According to DFT-PBEsol, tetragonal Ge3C (P-4m2) (remark: without LO-TO splitting) has a highest zone-center phonon frequency of 551 cm-1. At the PET-OMat-S (machine-learned potential) level, Mn2Co4SiSb (R-3m) shows a formation energy of -0.2 eV/atom. At the PBE+D3(BJ) level, trigonal ScInCS (P3m1) (remark: doubtful) shows a hole mass (harmonic mean over directions) of 0.372 m_e. At the MACE-MPA-0+D3(BJ) (machine-learned potential) level, rhombohedral Y2In2AlN5 (R-3m) shows an elastic constant C44 of 91.11 GPa, a Poisson's ratio (Hill average) of 0.285, a longitudinal speed of sound in a polycrystal of 6.535 km/s, a transverse speed of sound in a polycrystal of 3.581 km/s and an elastic Debye temperature of 512.7 K.